Simulation summary

Formula & Functional & Mo-N bond length in the transition state (breaking bond) [Å] & Transition-state imaginary-mode wavenumber with immobile slab atoms, sign dropped [1/cm] & q$_{Bader}$(ads) at the TS [e] & Change in forward activation energy on including zero-point energy [eV] \\
\hline
reaction Mo(HN(CH3)2)(N(CH3)2)N* → Mo(N(CH3)2)N* + HN(CH3)2* on Mo/N-terminated β-Mo2N(001) & rev-vdW-DF2 & 3.22 & 91 & -0.71 & -0.08 \\
reaction Mo((CH3)3CN)(N(CH3)2)2* → Mo(N(CH3)2)2* + (CH3)3CN* on Mo(111) & rev-vdW-DF2 & 2.69 & 85 & -1.02 & -0.02 \\